Simulation summary

When Sr substituting for Na in NaYS2 (R-3m) (1 in 7) is calculated with r2SCAN meta-GGA, the ΔE_sub is -0.8 eV.
When a Ti-for-Al substitution in rhombohedral Sc2InAlO6 (R3) (1 of 4 replaced) is calculated with PET-OMat-S (machine-learned potential), the ΔE_sub is -0.2 eV.
We ran DFT-LDA on an As-for-O substitution (next to 2 Ga) in monoclinic InGaO3 (Cm) (1 of 18 replaced) (remark: doubtful: it includes the strain energy of another functional's geometry) and found that its ΔE_sub is 5.0 eV.
When a Co-for-Ir substitution in tetragonal Ti2Ru2IrRhAl2 (I4mm) (1 of 4 replaced) is calculated with DFT (PBEsol), the ΔE_sub is 1.0 eV.
We ran DFT (PBE) on P substituting for Si (site 1 of 2) in 4H-SiC (P63mc) (1 in 16) and found that its ΔE_sub is 2.1 eV.
When a Ge-for-Si substitution (next to 5 Si and 5 W) in orthorhombic W3MoSi8 (Pmmm) (1 of 16 replaced) is calculated with rev-vdW-DF2 (remark: doubtful: it includes the strain energy of another functional's geometry), the ΔE_sub is 0.8 eV.
When a Ga-for-Al substitution in cubic yttrium dialuminide (Fd-3m) (1 of 16 replaced) is calculated with DFT (PBE), the ΔE_sub is -0.1 eV.
We ran MACE-MPA-0 (machine-learned potential) on a Pb-for-Sn substitution (site 1 of 3) in trigonal Au2CuSn3 (P-3m1) (1 of 18 replaced) and found that its ΔE_sub is 0.3 eV.